Calculated properties

KPBr4 (P2_1/c) | r2SCAN+rVV10 | average QTAIM charge of K: 0.86 e | average QTAIM charge of P: 0.89 e | average QTAIM charge of Br: -0.44 e
La6Sb2AsTe3 (C2/m) | r2SCAN+rVV10 | average QTAIM charge of La: 1.56 e | average QTAIM charge of Sb: -1.70 e | average QTAIM charge of As: -1.84 e | average QTAIM charge of Te: -1.38 e
Rb2NaAmCl6 (C2/m) | r2SCAN+rVV10 | average QTAIM charge of Rb: 0.88 e | average QTAIM charge of Na: 0.88 e | average QTAIM charge of Am: 2.01 e | average QTAIM charge of Cl: -0.78 e
V2RhPd2 (I4/mmm) | r2SCAN | average QTAIM charge of V: 1.05 e | average QTAIM charge of Rh: -1.07 e | average QTAIM charge of Pd: -0.51 e
Ni3Co2Te8 (C2/m) | r2SCAN | average QTAIM charge of Ni: 0.13 e | average QTAIM charge of Co: 0.18 e | average QTAIM charge of Te: -0.09 e
CsCuHgS2 (P2/c) | r2SCAN+rVV10 | average QTAIM charge of Cs: 0.82 e | average QTAIM charge of Cu: 0.38 e | average QTAIM charge of Hg: 0.48 e | average QTAIM charge of S: -0.84 e
Pt5CuSi (P4/mmm) | r2SCAN | average QTAIM charge of Pt: -0.44 e | average QTAIM charge of Cu: 0.52 e | average QTAIM charge of Si: 1.70 e
Zr5Si2Sb (I4/mcm) | r2SCAN | average QTAIM charge of Zr: 1.10 e | average QTAIM charge of Si: -1.80 e | average QTAIM charge of Sb: -1.88 e
SrNi5Sb2 (Immm) | r2SCAN | average QTAIM charge of Sr: 1.34 e | average QTAIM charge of Ni: -0.22 e | average QTAIM charge of Sb: -0.13 e
Cu(H3PO4)2(H2PO4)2 (P-1) | r2SCAN+U+rVV10 | average QTAIM charge of Cu: 1.36 e | average QTAIM charge of H: 0.67 e | average QTAIM charge of P: 3.89 e | average QTAIM charge of O: -1.48 e
Cu2AuGeSe4 (I-42m) | r2SCAN | average QTAIM charge of Cu: 0.46 e | average QTAIM charge of Au: 0.07 e | average QTAIM charge of Ge: 0.94 e | average QTAIM charge of Se: -0.48 e
C10H9AgF3N3O3S (P-1) | r2SCAN+rVV10 | average QTAIM charge of F: -0.68 e
Ba2RhAg (P2_1/m) | r2SCAN | average QTAIM charge of Ba: 1.09 e | average QTAIM charge of Rh: -1.36 e | average QTAIM charge of Ag: -0.82 e
Cs4RbBr5 (I4/mmm) | r2SCAN+rVV10 | average QTAIM charge of Cs: 0.83 e | average QTAIM charge of Rb: 0.85 e | average QTAIM charge of Br: -0.84 e
Cs2GdYS4 (P-3m1) | r2SCAN+rVV10 | average QTAIM charge of Cs: 0.78 e | average QTAIM charge of Gd: 1.94 e | average QTAIM charge of Y: 2.05 e | average QTAIM charge of S: -1.39 e
Ti4ZnSn (C2/m) | r2SCAN | average QTAIM charge of Ti: 0.58 e | average QTAIM charge of Zn: -1.01 e | average QTAIM charge of Sn: -1.33 e